- one Pd atom on free-standing pristine monolayer MoS2 in the 1H phase, under 4% biaxial tension, as adsorbed: r2SCAN+rVV10 net Bader charge of Pd 0.22 e, Hirshfeld magnetic moment of Pd 0.00 Bohr magnetons, net spin magnetization 0 Bohr magnetons, minimum Pd–S distance 2.34 Å, minimum Pd–Mo distance 2.72 Å
- V_O filled by one H in amorphous In-Zn-O, In:Zn = 5:1, mean across sites: DFT-r2SCAN (remark: a learned potential made the glass; not checked against measurements; leaves out levels buried in the valence band, so may be too shallow; some of its traps are shallow in r2SCAN, and may ionise in a larger cell) filled Kohn-Sham defect level relative to the conduction band minimum, charge -1 -0.01 eV
- hydroxylated (111)-oriented slab of bixbyite In2O3 with 3.4 bridged OH groups per nm², C atom (in C9H24HfN3; bonded to 3 H and N; C-N 1.46 Å; one of 2 alike) of the adsorbed product of the step O-H* + Hf(NEtMe)4 → O-Hf(NEtMe)3* + HNEtMe, adsorbed at an areal density of 0.56/nm²: HSE06 ΔSCF on r2SCAN+rVV10 geometries (remark: its lab check passed, but had no case like this; the product may have lower forms) binding energy Eb of the carbon 1s level with respect to the vacuum level of the surface without adsorbates (calibrated to one measured line) 289.74 eV
- CH3CH2CH2CH2 on the Ru/Si-terminated CsCl-type RuSi(110) surface: rev-vdW-DF2 minimum adsorbate–surface C–Ru distance 2.23 Å, d_C–C of the adsorbed species 1.52 Å
- clean Si(111)-2×2 with adatoms, gain peak (mostly the symmetric B-H stretch of BH3 bonded to Si) in the infrared difference spectrum (after less before, reacting groups only, field normal to the surface, 20 cm-1 line width) of the step B2H6(g) → BH3* + BH3(g) (at an adatom and the nearest rest atom (bare Si and bare Si)), 1.5 nm² cell: r2SCAN+rVV10 (remark: the product may have lower forms) harmonic frequency ω 2378 1/cm
- β-Ga2O3 (C2/m), S migration by the interstitial mechanism, path: the lowest for long-range travel along one line, charge 0: DFT-HSE06 (remark: a rival form or path lies close; not checked against measurements) volume of migration, defined as +∂Em/∂p -3.3 Å³, rate of change of the diffusion barrier with equibiaxial tensile strain in the (001) plane 111 meV/%, change in migration barrier per unit tensile strain, uniaxial stress along [100] 9 meV/%
- an α-In2Se3-type monolayer of Ga2S3, at -1% biaxial strain, in a form with sixfold metals and the middle anion moved along a lattice vector, on the polar form's lattice: DFT-PBEsol (remark: not checked against measurements) energy relative to the polar phase 117.88 meV per 5-atom cell
- amorphous Si3N4, surface groups: 4.3 NH2/nm² + 4.3 NH/nm², reaction [C5H8O2]H* + RuO4 → [C5H8O2]ORuO2(OH)* at a full inhibitor layer of pivalic acid (bound by tBuCOOH + NH2* → C5H9O2* + NH3; 3.4 per nm²), 1.16 nm² periodic slab model: r2SCAN+rVV10 (remark: not checked against measurements; its edge-sharing tetrahedra may be unusually reactive; one patch of a glass that a learned potential made; the slab has a lower form) reaction energy from the separated reactants to the adsorbed products -1.06 eV
- Mo native oxide, modeled as a-MoO3 with 4.1 OH/nm², inhibitor layer of 3-hexyne (bound by hexyne + H* → C6H11*), 1.46 nm² periodic slab model: r2SCAN+rVV10 (remark: this method missed its lab check on layers' densities and losses; one patch of a glass that a learned potential made) reaction energy per added molecule from 0 to 0.7 per nm² -1.92 eV, reaction energy per added molecule from 0.7 to 1.4 per nm² -1.69 eV, reaction energy per added molecule from 1.4 to 2 per nm² -1.72 eV, reaction energy per added molecule from 2 to 2.7 per nm² -1.59 eV, reaction energy per added molecule from 2.7 to 3.4 per nm² -0.85 eV
- Cl-covered Si0.75Ge0.25(001)-2×1, strained to the lattice of Si (−1.0%), reaction H(g) + Cl* → HCl(g) (abstraction by a radical) at a surface Si atom, 2.36 nm² cell: r2SCAN+rVV10 (remark: not checked against measurements; one random arrangement of the alloy) adsorption energy before reaction, E(adsorbed) − E(separated) -0.07 eV, E(separated products) − E(separated reactants) -0.37 eV, reaction energy excluding product desorption (separated reactants to adsorbed products) -0.63 eV, energy required to desorb the gaseous product 0.26 eV
- non-crystalline InGaZnO4, Zn atom (with a share of the trapped electrons; neighbours O at 1.97, 2.04 and 2.05 Å; nearest metal Ga at 2.50 Å; 4.31 Å from the defect) at interstitial H (charge -1; as a hydroxyl; nearest metals Ga at 2.2 Å, Zn at 2.3 Å, Ga at 2.7 Å, Ga at 2.7 Å and In at 3.0 Å): HSE06 ΔSCF on r2SCAN geometries (remark: not checked against measurements; a learned potential made the glass; metals trap two of the electrons, and in HSE06 such forms are almost never as stable as charge +1; without the cell's charged background, about 0.2 eV higher per unit of positive charge) Zn 2p core-level shift (CLS) from the mean Zn binding energy in the pristine film 0.07 eV
- RP Sr4Ti3O10, (001) film clamped to the lattice of SrRuO3, space group Cmc21, the ideal Ruddlesden-Popper cell's axes a ≤ b: DFT-PBEsol (remark: the same calculation in PBEsol on the r2SCAN+rVV10 structure missed its lab check; its symmetry isn't settled) aa component of the electronic dielectric tensor 5.73, high-frequency relative permittivity ε∞ in the b direction 5.73, ε∞ along c 5.52
- CH2C(O)CCO on the (211) surface of iridium: optB88-vdW//rev-vdW-DF2 (remark: the same calculation in rev-vdW-DF2 missed its lab check) formation energy E_f with respect to gaseous CH4, H2O and H2 4.46 eV
- solid ZnF2 (P42/mnm), etch reaction ZnF2(s) + CH4(g) → ZnF(CH3)(g) + HF(g): rev-vdW-DF2//r2SCAN+rVV10 (remark: only r2SCAN+rVV10 has a lab check's verdict) ΔE_rxn per atom removed (overall reaction) 2.72 eV
- SiH adlayer on the Ru(0001) surface, periodic surface cell of 1.02 square nanometres: rev-vdW-DF2 average formation energy per adsorbate with respect to SiH4 and H2 gases, 14.7 adsorbates/nm² -1.18 eV, average formation energy per adsorbate with respect to SiH4 and H2 gases, 15.7 adsorbates/nm² -1.04 eV
- methyl-terminated amorphous SiO2 with residual OH (2.8 Si-CH3 and 1.4 OH per nm²), a model of SiOCH, reaction O-[C10H23Si]* + Ru(EtCp)2 → O-Ru(EtCp)* + [C10H23Si]EtCp (Ru(EtCp)2 = bis(ethylcyclopentadienyl)ruthenium) at a full inhibitor layer of (dimethylamino)dimethyl(octyl)silane (bound by SiMe2(nOct)(NMe2) + H* → SiC10H23* + C2H7N; 0.7 per nm²), 1.45 nm² periodic slab model: ωB97M-V//r2SCAN+rVV10 (remark: not checked against measurements; one patch of a glass that a learned potential made; the slab may have a lower form) reaction energy from the separated reactants to the adsorbed products 3.23 eV, E(separated products) − E(separated reactants) 4.01 eV